formula; space group; case; functional; remark; result
β-Si3N4(0001) with 6.0 OH and 6.0 NH per nm², carrying the product of Ru(dmbd)(CO)3 → Ru(dmbd)(CO)2* + CO; -; reaction Ru(dmbd)(CO)2* + H2 → Ru(dmbd)(CO)2(H2) (which leaves the surface), at a gas pressure of 10 Pa, in a 1.50 nm² simulation cell; transition-state theory on ωB97M-V//r²SCAN+rVV10; "not checked against measurements; the slab has a lower form"; "Arrhenius desorption energy E_des of the gaseous product, T = 250 °C 0.51 eV; 250 °C desorption rate constant of the gaseous product, as log10(k/s⁻¹) 12.5"
Tl; Im-3m; r2SCAN structure; r²SCAN with spin–orbit coupling + Boltzmann transport with a constant mean free path; "the same calculation in r2SCAN missed its lab check; the lattice has imaginary phonons at 295 K in one or more functionals"; "effective carrier density derived from the magnitude of the averaged Hall coefficient at 295 K 7.27 ×10²² cm⁻³; Hall mobility per nm of mean free path at 295 K 0.818 cm²/(V s)"